Calculations on silver zinc tin sulfide in I-42m, #121 with phonons at Γ and the response to a field (r2SCAN+rVV10) yield a static relative permittivity supplied to AMSET of 9.6 and an effective polar optical phonon energy ħω_po of 35 meV.
Calculations on phospham in P2_12_12_1, #19 with phonons at Γ and the response to a field (r2SCAN) yield a static relative permittivity supplied to AMSET of 6.4 and an effective polar optical phonon energy ħω_po of 98 meV.
Calculations on TeSe3O in P1, #1 with phonons at Γ and the response to a field (r2SCAN+rVV10) yield a static relative permittivity supplied to AMSET of 19.7 and an effective polar optical phonon energy ħω_po of 22 meV.
With phonons at Γ and the response to a field (r2SCAN+rVV10), we obtain for Ga2Te2Se in Cc, #9 (temperature: 600, bands: hse06, carriers: electrons, doping: 19) a static relative permittivity supplied to AMSET of 11.6 and an effective polar optical phonon energy ħω_po of 19 meV.